## amorphous InGaZnO4 of low density (4.75 g/cm³), In atom (neighbours O at 2.08, 2.10, 2.11 and 2.38 Å; nearest metal Ga at 3.04 Å; 1.92 Å from the defect) at an O vacancy (charge +1; the missing O was bonded to 1 In and 1 Ga; nearest metals Ga at 1.9 Å, In at 1.9 Å, In at 3.2 Å, Zn at 3.5 Å and Zn at 3.9 Å)
HSE06 on r2SCAN geometries results
remark: not checked against measurements; a learned potential made the glass; this method's Ga and In couplings were 30 to 70% too small in two measured radicals; the isotropic part lacks core polarization; this form is never the stable one in HSE06
¹¹⁵In hyperfine tensor average (Axx + Ayy + Azz)/3: 1646 MHz
smallest-magnitude principal value of the ¹¹⁵In hyperfine tensor: 1567 MHz
principal hyperfine parameter Aii of ¹¹⁵In (second largest in magnitude): 1571 MHz
principal hyperfine parameter Aii of ¹¹⁵In (largest in magnitude): 1801 MHz

## amorphous In-Ga-Zn-O (In:Ga:Zn = 2:1:1), In atom (neighbours O at 2.06, 2.13, 2.19, 2.26 and 2.34 Å; nearest metal In at 3.04 Å; 2.49 Å from the defect) at an O vacancy (charge +1; the missing O was bonded to 4 In; nearest metals In at 1.9 Å, In at 2.3 Å, In at 2.5 Å, In at 2.7 Å and In at 3.6 Å)
r2SCAN meta-GGA results
remark: not checked against measurements; a learned potential made the glass; this method's Ga and In couplings were 30 to 70% too small in two measured radicals; the isotropic part lacks core polarization; this form is never the stable one in HSE06
¹¹⁵In hyperfine tensor average (Axx + Ayy + Azz)/3: 171 MHz
smallest-magnitude principal value of the ¹¹⁵In hyperfine tensor: 163 MHz
principal hyperfine parameter Aii of ¹¹⁵In (second largest in magnitude): 164 MHz
principal hyperfine parameter Aii of ¹¹⁵In (largest in magnitude): 187 MHz

## amorphous In-Zn oxide (In:Zn = 2:1), In atom (neighbours O at 2.12, 2.15, 2.16, 2.18 and 2.25 Å; H at 2.12 Å; nearest metal In at 3.19 Å; 2.12 Å from the defect) at interstitial H (charge 0; as H on metal; nearest metals Zn at 1.7 Å, In at 2.1 Å, Zn at 3.0 Å, Zn at 3.3 Å and In at 3.4 Å)
r2SCAN meta-GGA results
remark: a learned potential made the glass; the structure isn't a minimum in HSE06; this method's Ga and In couplings were 30 to 70% too small in two measured radicals; the isotropic part lacks core polarization; this form is never the stable one in HSE06
¹¹⁵In hyperfine tensor average (Axx + Ayy + Azz)/3: -235 MHz
smallest-magnitude principal value of the ¹¹⁵In hyperfine tensor: -210 MHz
principal hyperfine parameter Aii of ¹¹⁵In (second largest in magnitude): -244 MHz
principal hyperfine parameter Aii of ¹¹⁵In (largest in magnitude): -251 MHz

## amorphous In-Ga-Zn-O (In:Ga:Zn = 3:2:1), In atom (neighbours O at 2.02, 2.06, 2.15 and 2.17 Å; H at 2.40 Å; nearest metal In at 3.20 Å; 2.4 Å from the defect) at an O vacancy holding one H (charge 0; as H on metal; the missing O was bonded to 2 In, 1 Ga and 1 Zn; nearest metals Ga at 1.9 Å, In at 2.4 Å, Zn at 2.5 Å, In at 2.6 Å and In at 3.6 Å)
HSE06 on r2SCAN geometries results
remark: not checked against measurements; a learned potential made the glass; it may ionize in a larger cell; this method's Ga and In couplings were 30 to 70% too small in two measured radicals; the isotropic part lacks core polarization; this form is never the stable one in HSE06
¹¹⁵In hyperfine tensor average (Axx + Ayy + Azz)/3: 44.3 MHz
smallest-magnitude principal value of the ¹¹⁵In hyperfine tensor: 37.5 MHz
principal hyperfine parameter Aii of ¹¹⁵In (second largest in magnitude): 38.4 MHz
principal hyperfine parameter Aii of ¹¹⁵In (largest in magnitude): 57.1 MHz

## amorphous In-Ga-Zn-O (In:Ga:Zn = 1:2:1), In atom (neighbours O at 2.09, 2.14, 2.20, 2.24, 2.24 and 2.34 Å; nearest metal Ga at 2.95 Å; 4.74 Å from the defect) at an O vacancy (charge +1; the missing O was bonded to 1 In, 1 Ga and 1 Zn; nearest metals Ga at 1.9 Å, Zn at 2.0 Å, In at 2.6 Å, In at 3.1 Å and Ga at 3.4 Å)
HSE06 on r2SCAN geometries results
remark: not checked against measurements; a learned potential made the glass; this method's Ga and In couplings were 30 to 70% too small in two measured radicals; the isotropic part lacks core polarization; this form is never the stable one in HSE06
¹¹⁵In hyperfine tensor average (Axx + Ayy + Azz)/3: 123 MHz
smallest-magnitude principal value of the ¹¹⁵In hyperfine tensor: 120 MHz
principal hyperfine parameter Aii of ¹¹⁵In (second largest in magnitude): 120 MHz
principal hyperfine parameter Aii of ¹¹⁵In (largest in magnitude): 127 MHz

## amorphous In-Ga oxide (In:Ga = 3:1), In atom (neighbours O at 2.09, 2.11, 2.16, 2.17 and 2.58 Å; nearest metal In at 2.90 Å; 3.7 Å from the defect) at an O vacancy holding one H (charge 0; as H on metal; the missing O was bonded to 2 In and 2 Ga; nearest metals Ga at 2.0 Å, In at 2.3 Å, Ga at 2.4 Å, In at 2.4 Å and Ga at 3.4 Å)
LAK on r2SCAN geometries results
remark: not checked against measurements; a learned potential made the glass; it may ionize in a larger cell; the isotropic part lacks core polarization; this form is never the stable one in HSE06
¹¹⁵In hyperfine tensor average (Axx + Ayy + Azz)/3: 1236 MHz
smallest-magnitude principal value of the ¹¹⁵In hyperfine tensor: 1178 MHz
principal hyperfine parameter Aii of ¹¹⁵In (second largest in magnitude): 1181 MHz
principal hyperfine parameter Aii of ¹¹⁵In (largest in magnitude): 1350 MHz

## amorphous In-Ga-Zn oxide (In:Ga:Zn = 1:1:2), In atom (neighbours O at 2.10, 2.10, 2.27 and 2.32 Å; nearest metal Zn at 2.84 Å; 1.92 Å from the defect) with the most spin in its sphere at an O vacancy (charge +1; the missing O was bonded to 1 In and 3 Zn; nearest metals Zn at 1.9 Å, In at 1.9 Å, Zn at 2.3 Å, Zn at 2.5 Å and Zn at 3.5 Å)
HSE06 on r2SCAN geometries results
remark: not checked against measurements; a learned potential made the glass; this method's Ga and In couplings were 30 to 70% too small in two measured radicals; the isotropic part lacks core polarization; this form is never the stable one in HSE06
¹¹⁵In hyperfine tensor average (Axx + Ayy + Azz)/3: 3619 MHz
smallest-magnitude principal value of the ¹¹⁵In hyperfine tensor: 3530 MHz
principal hyperfine parameter Aii of ¹¹⁵In (second largest in magnitude): 3531 MHz
principal hyperfine parameter Aii of ¹¹⁵In (largest in magnitude): 3796 MHz

## In-Zn-O in the amorphous phase (In:Zn at. ratio 1:1), In atom (neighbours O at 2.14, 2.17, 2.19, 2.21, 2.22 and 2.35 Å; nearest metal Zn at 2.91 Å; 4.28 Å from the defect) at interstitial H (charge 0; as H on metal; nearest metals Zn at 1.7 Å, In at 2.1 Å, In at 2.4 Å, In at 3.0 Å and In at 3.3 Å)
r2SCAN meta-GGA results
remark: a learned potential made the glass; the structure isn't a minimum in HSE06; this method's Ga and In couplings were 30 to 70% too small in two measured radicals; the isotropic part lacks core polarization; this form is never the stable one in HSE06
¹¹⁵In hyperfine tensor average (Axx + Ayy + Azz)/3: -45.3 MHz
smallest-magnitude principal value of the ¹¹⁵In hyperfine tensor: -41.8 MHz
principal hyperfine parameter Aii of ¹¹⁵In (second largest in magnitude): -47.0 MHz
principal hyperfine parameter Aii of ¹¹⁵In (largest in magnitude): -47.1 MHz

## amorphous In-Ga-Zn-O (In:Ga:Zn = 5:1:6), In atom (neighbours O at 2.07, 2.09, 2.11, 2.17 and 2.17 Å; nearest metal Zn at 3.08 Å; 2.55 Å from the defect) at interstitial H (charge 0; as H on metal; nearest metals Zn at 1.7 Å, Zn at 2.0 Å, Zn at 2.5 Å, In at 2.6 Å and Zn at 3.0 Å)
LAK on r2SCAN geometries results
remark: a learned potential made the glass; the structure isn't a minimum in HSE06; the isotropic part lacks core polarization; this form is never the stable one in HSE06
¹¹⁵In hyperfine tensor average (Axx + Ayy + Azz)/3: -50.0 MHz
smallest-magnitude principal value of the ¹¹⁵In hyperfine tensor: -48.7 MHz
principal hyperfine parameter Aii of ¹¹⁵In (second largest in magnitude): -48.9 MHz
principal hyperfine parameter Aii of ¹¹⁵In (largest in magnitude): -52.4 MHz

## amorphous In-Ga-Zn-O (In:Ga:Zn = 2:3:1), In atom (neighbours O at 2.10, 2.16, 2.20 and 2.32 Å; nearest metal Ga at 3.02 Å; 2.14 Å from the defect) with the most spin in its sphere at an O vacancy (charge +1; the missing O was bonded to 1 In, 1 Ga and 1 Zn; nearest metals Ga at 1.7 Å, Zn at 2.0 Å, In at 2.1 Å, In at 3.2 Å and Zn at 3.5 Å)
r2SCAN meta-GGA results
remark: not checked against measurements; a learned potential made the glass; this method's Ga and In couplings were 30 to 70% too small in two measured radicals; the isotropic part lacks core polarization; this form is never the stable one in HSE06
¹¹⁵In hyperfine tensor average (Axx + Ayy + Azz)/3: 5402 MHz
smallest-magnitude principal value of the ¹¹⁵In hyperfine tensor: 5304 MHz
principal hyperfine parameter Aii of ¹¹⁵In (second largest in magnitude): 5305 MHz
principal hyperfine parameter Aii of ¹¹⁵In (largest in magnitude): 5598 MHz

## amorphous In-Ga-Zn-O (In:Ga:Zn = 4:2:3), In atom (neighbours O at 2.02, 2.14, 2.16, 2.20 and 2.24 Å; nearest metal Zn at 2.99 Å; 2.41 Å from the defect) at an O vacancy (charge +1; the missing O was bonded to 4 In; nearest metals In at 2.2 Å, In at 2.3 Å, In at 2.4 Å, In at 2.5 Å and In at 3.2 Å)
HSE06 on r2SCAN geometries results
remark: not checked against measurements; a learned potential made the glass; it may ionize in a larger cell; this method's Ga and In couplings were 30 to 70% too small in two measured radicals; the isotropic part lacks core polarization; this form is never the stable one in HSE06
¹¹⁵In hyperfine tensor average (Axx + Ayy + Azz)/3: 608 MHz
smallest-magnitude principal value of the ¹¹⁵In hyperfine tensor: 590 MHz
principal hyperfine parameter Aii of ¹¹⁵In (second largest in magnitude): 590 MHz
principal hyperfine parameter Aii of ¹¹⁵In (largest in magnitude): 643 MHz

## amorphous form of In2O3, In atom (neighbours O at 2.09, 2.14, 2.15 and 2.23 Å; nearest metal In at 3.17 Å; 1.87 Å from the defect) with the most spin in its sphere at an O vacancy (charge +1; the missing O was bonded to 3 In; nearest metals In at 1.9 Å, In at 2.0 Å, In at 2.9 Å, In at 3.6 Å and In at 3.7 Å)
LAK on r2SCAN geometries results
remark: not checked against measurements; a learned potential made the glass; it may ionize in a larger cell; the isotropic part lacks core polarization; this form is never the stable one in HSE06
¹¹⁵In hyperfine tensor average (Axx + Ayy + Azz)/3: 2282 MHz
smallest-magnitude principal value of the ¹¹⁵In hyperfine tensor: 2222 MHz
principal hyperfine parameter Aii of ¹¹⁵In (second largest in magnitude): 2226 MHz
principal hyperfine parameter Aii of ¹¹⁵In (largest in magnitude): 2399 MHz